DFT results

[DFT (r2SCAN)] orthorhombic MgRuZn [Amm2, No. 38]: calculated band gap = 0.00 eV